Calculated properties

Ca2InBiAs (P21/m) by r²SCAN+rVV10 → modulus of the bismuth nuclear quadrupole coupling e²Qq/h 735 MHz, highest nuclear quadrupole resonance frequency of bismuth 120 MHz, electric field gradient V_zz at As 12.7 ×10²¹ V/m², asymmetry parameter of the electric field gradient at As 0.34, modulus of the arsenic nuclear quadrupole coupling e²Qq/h 95.5 MHz, highest nuclear quadrupole resonance frequency of arsenic 48.7 MHz
CuAuGa2Te4 (I-4) by r²SCAN+rVV10 → ΔE_f -0.27 eV per atom
V5Cr (Cmmm) by r²SCAN → shortest V–Cr bond length 2.54 Å, closest V–V contact distance 2.55 Å
PbSnV2O8 (C2/m) by r²SCAN shifted to the HSE06 gap → refractive index along the b axis at 589 nm 2.05, n (λ = 589 nm, E at 14° to a) 2.05, 589 nm refractive index for polarization 13° off the c-axis 2.18